DFT results

At the DFT-r2SCAN level, MoW2TaP4 [Amm2] shows a V/N of 14.8 Å³/atom.

According to DFT-r2SCAN, InGa2AlO6 [R3] (+3.38% shear strain between [0001] and [11-20]) has a conduction-band effective mass of 0.27 mₑ.